| formula | symmetry | system | functional | highest power factor over relaxation time (300 K) [×10¹⁰ W/(m K² s)] | highest power factor over relaxation time (600 K) [×10¹⁰ W/(m K² s)] | highest power factor over relaxation time (900 K) [×10¹⁰ W/(m K² s)] |
|---|---|---|---|---|---|---|
| orthorhombic Sr2LaGaO5 | Fmmm | free carriers (electrons) | r2SCAN + SOC | 9.4 | 15 | 15 |
| double perovskite Sr2AlTaO6 | - | p-type transport | r2SCAN + SOC | 32 | 67 | 89 |